First-principles data

According to r²SCAN with semicore states, an O atom (bonded to 2 Ga and 1 Zn at 1.82 to 1.94 Å) (the lower in coupling of 2 such) in low-density non-crystalline InGaZnO4 (mass density 4.75 g/cm³) (defect-free, melt-quenched sample 6) (remark: such values missed their lab check; a learned potential made the glass) has an electric quadrupole coupling constant C_Q of the O-17 nucleus of 5.27 MHz.